* Si3N4 on Si(001), N atom (bonded to 2 Si at 1.63 to 1.65 Å with an angle of 133°; 2.9 Å from the defect's centre; 0.3 Å into the amorphous Si3N4 from the interface) at interstitial H (charge +1; 2.2 Å into the Si from the interface) in a stack: r2SCAN ΔSCF on HSE06 geometries (remark: atoms' shifts narrowly missed their lab check; one small model of the interface) core-level N 1s binding-energy shift (relative to the mean line inside the amorphous Si3N4 without the defect) -1.47 eV